DFT results

formula & functional & remark & hopping barrier on the upper terrace [eV] & hopping barrier along the step's foot [eV] & barrier for descending the step by a hop, from its upper edge [eV] & Ehrlich-Schwoebel barrier by a hop (descent saddle less terrace saddle) [eV] & barrier for descending the step by exchange, from its upper edge [eV] & Ehrlich-Schwoebel barrier by exchange (descent saddle less terrace saddle) [eV] \\
\hline
single adatom of Nb at a step of type A (square microfacet) on Al(111) & RPBE & the same calculation in r2SCAN+rVV10 missed its lab check on barriers; the adatom is metastable, as it's lower once it enters or rearranges the surface; functionals disagree on its spin & 0.123 & 0.392 & 1.274 & 0.901 & 0.047 & -0.327 \\